Computed values

With rev-vdW-DF2, we obtain for NH2 adsorbed on Mo(110) with a precoverage of 2.9 (CH3)3CN nm⁻² (A = 1.75 nm²) (remark: this method missed its lab check on clean surfaces; the clean surface's cell may differ in width) a change in adsorption energy relative to the clean surface (positive = weaker binding) of 0.19 eV.